Simulation summary

Task: estimate the DFT (r2SCAN) result for neutral C at an interstitial site in Sn2Ag (I4/mmm) (Ag-rich limit, 27-atom supercell).
Answer: defect formation enthalpy ΔH_f 3.2 eV

Q: What does DFT (r2SCAN) give for a neutral S monovacancy in TaHfSSe3 (P3m1) (24-atom supercell, elemental reference states) (remark: doubtful: it includes the strain energy of another functional's geometry)?
A: The defect formation enthalpy ΔH_f is 2.7 eV.